Calculated properties

crystal, space group, theory, result
Na1 O2 Sb1, C2/c, r2SCAN, average phonon frequency of the Na atoms 161 cm-1; average phonon frequency of the Sb atoms 161 cm-1; average phonon frequency of the O atoms 382 cm-1
Cr1 K1 Se2, R-3m, r2SCAN, average phonon frequency of the K atoms 126 cm-1; average phonon frequency of the Cr atoms 211 cm-1; average phonon frequency of the Se atoms 145 cm-1
ZnSnSbAs, R3m, r2SCAN+rVV10, average phonon frequency of the Zn atoms 133 cm-1; average phonon frequency of the Sn atoms 132 cm-1; average phonon frequency of the Sb atoms 122 cm-1; average phonon frequency of the As atoms 162 cm-1
ordered SrSe0.5S0.5, R-3m, r2SCAN+rVV10, average phonon frequency of the Sr atoms 120 cm-1; average phonon frequency of the Se atoms 127 cm-1; average phonon frequency of the S atoms 197 cm-1